First-principles data

- RaNi3V2O8(OH)2 [R-3m]: r²SCAN+U principal component of the electric field gradient at the vanadium site -0.83 ×10²¹ V/m², η of the EFG at V 0.04, unsigned quadrupole coupling constant (QCC) of V 1.05 MHz, position of the highest-frequency peak in the vanadium NQR spectrum 0.225 MHz, principal component of the electric field gradient at the hydrogen site 3.34 ×10²¹ V/m², η of the EFG at H 0.00
- CuSc6Br10 [P-1]: r²SCAN+rVV10 principal component of the electric field gradient at the copper site 0.44 ×10²¹ V/m², η of the EFG at Cu 0.76, unsigned quadrupole coupling constant (QCC) of Cu 2.33 MHz, position of the highest-frequency peak in the copper NQR spectrum 1.27 MHz